Computed values

Q: What does PBEsol give for AlGa<sub>3</sub>N<sub>2</sub>AsP (Cm)?
A: The D(E) averaged from about 0.2 eV below to about 0.2 eV above E<sub>F</sub> is 0.030 states/eV per atom.